Computed values

## AgBiO₂ (space group P2₁/m, monoclinic)
r2SCAN+rVV10 results
calculated minimum vertical gap between the valence and conduction bands: 2.13 eV

## CaLaFeTaO₆ (space group Pc, monoclinic)
r2SCAN+U results
remark: without LO-TO splitting
top zone-centre optical mode: 765 cm⁻¹

## europium orthosilicate (space group P2₁/c, monoclinic)
r2SCAN, with HSE06's ε∞ results
highest zone-centre vibrational frequency including the LO shift: 1011 cm⁻¹

## Sc₃Mg₂Pd₃ (space group P4mm, tetragonal)
r2SCAN results
rigidity modulus: 38 GPa
elastic modulus: 99 GPa